Q: What does SevenNet-0 (machine-learned potential) give for cobalt zinc silicide (CoZnSi) (P2₁/m)?
A: The G_VRH is 36.22 GPa, the modulus of elasticity (Hill average) is 98.11 GPa, the Poisson's ratio νH in the Hill approximation is 0.354, the longitudinal sound velocity vl (polycrystalline) is 5.084 km s⁻¹, the transverse elastic wave velocity in the polycrystal is 2.415 km s⁻¹ and the Debye temperature from elastic wave velocities is 339.0 K.